Calculated properties

## CuCdGaS3 (Cm), (010) surface
r2SCAN meta-GGA results
adsorption energy of the undissociated H2 molecule with the r²SCAN meta-GGA: -0.07 eV

## gadolinium orthoaluminate perovskite, (010) slab
r2SCAN meta-GGA results
adsorption energy of the undissociated H2 molecule with the r²SCAN meta-GGA: -0.17 eV

## La3SbI3 (I4_132), (110) slab
r2SCAN meta-GGA results
adsorption energy of the undissociated H2 molecule with the r²SCAN meta-GGA: -0.21 eV

## tetragonal dimagnesium titanate, (110) slab
r2SCAN meta-GGA results
adsorption energy of the undissociated H2 molecule with the r²SCAN meta-GGA: -0.13 eV

## chromium titanium aluminium carbide (TiCr2AlC2) (P6_3/mmc), (10-10) slab
r2SCAN meta-GGA results
adsorption energy of the undissociated H2 molecule with the r²SCAN meta-GGA: -0.30 eV

## Ho2In (P63/mmc), (11-20) surface
r2SCAN meta-GGA results
adsorption energy of the undissociated H2 molecule with the r²SCAN meta-GGA: -0.21 eV

## HfZnO3 (R-3), (0001) slab
r2SCAN meta-GGA results
adsorption energy of the undissociated H2 molecule with the r²SCAN meta-GGA: -0.09 eV

## CuZrSi (Pnma), (210) slab
r2SCAN meta-GGA results
adsorption energy of the undissociated H2 molecule with the r²SCAN meta-GGA: -0.37 eV